DFT results

Q: What does HSE06 on r2SCAN+rVV10 geometries give for an isolated slab with 8 metal-atom layers built from bulk P42/nmc Hf0.5Zr0.5O2 in the (100) orientation (alternating Hf/Zr planes, NH replacing O at a coverage of 3 per 37 Å² per side, indexed to a 3.6 × 3.6 × 5.2 Å cell) (remark: this method missed its lab check; it may have no barrier to the lower form; sensitive to the arrangement of H; only metastable; the k-mesh can miss a band edge)?
A: The ionisation potential from the bulk valence band maximum averaged over the two faces is 6.07 eV.

Q: What does one-shot HSE06 on r2SCAN+rVV10 orbitals and geometries give for an unsupported 3-cation-layer HfO2 (111) slab cleaved from the monoclinic P21/c phase (clean slab) (remark: not checked against measurements; the k-mesh can miss a band edge)?
A: The mean IE of the two faces is 7.87 eV, the E_vac − E_CBM averaged over both faces is 2.11 eV and the theoretical band gap (counting any surface states) is 5.76 eV.

Q: What does r2SCAN+rVV10 give for an isolated slab with 2 metal-atom layers built from bulk ferroelectric Pca21 ZrO2 in the (111) orientation (polarization along c, 1 OH⁻ adsorbed on the positive surface and 1 H⁺ on the negative surface per 46 Å² cell) (remark: the same calculation in HSE06 missed its lab check; sensitive to the arrangement of H; the k-mesh can miss a band edge)?
A: The IP (bulk VBM, P⁺ surface) is 6.88 eV and the depth of the bulk valence band maximum below the vacuum level of the negative polar face is 6.56 eV.